DFT results

F₂ on the bare (010) surface of orthorhombic NiSi (Pnma, b the shortest lattice parameter), coverage 0.89 per nm², reacted: split into 2 × F (on Si), 1 F-F bond opened by r2SCAN+rVV10 (remark: the thin slab distorts; the surface is metastable, as it has a lower form) → shortest F-Si bond length between adsorbate and surface 1.60 Å